DFT results

## defect chalcopyrite MnGa2Se4, -3.6% biaxial strain parallel to (001)
r2SCAN results
lowest optical-branch frequency at the BZ center (negative for an imaginary mode): 73.43 cm⁻¹

## Sr2CaMoO6 (space group C2/m)
HSE06 results
lowest optical-branch frequency at the BZ center (negative for an imaginary mode): 70.78 cm⁻¹

## Pb2CdI6 (space group P-31m), (0001) in-plane biaxial strain of -2.25%, no out-of-plane cell relaxation
PET-OMAD-S+D3(BJ) (machine-learned potential) results
lowest optical-branch frequency at the BZ center (negative for an imaginary mode): 10.83 cm⁻¹

## LaLuCo2Si2 (space group Imma)
r2SCAN results
lowest optical-branch frequency at the BZ center (negative for an imaginary mode): 91.56 cm⁻¹